Simulation summary

Compound; Case; Functional; Remark; Smallest-magnitude principal value of the HFC tensor A(¹³⁹La) [MHz]; Principal ¹³⁹La hyperfine coupling of second-largest magnitude [MHz]; Largest-magnitude principal value of the ¹³⁹La hyperfine tensor [MHz]
A-type La2O3; N replacing O complexed with N replacing O (N_O–N_O), charge -1, spin 1/2, on the O site with 6 La at a mean 2.73 Å and the O site with 4 La at a mean 2.39 Å, about Cs symmetry, nucleus: La with 6 O at 2.37 to 2.86 Å and 1 N at 2.39 Å, 5.08 Å from the atom with the most spin; HSE; "this charge is never the stable one; the isotropic part lacks core polarization"; 19.9; 20.1; 25.0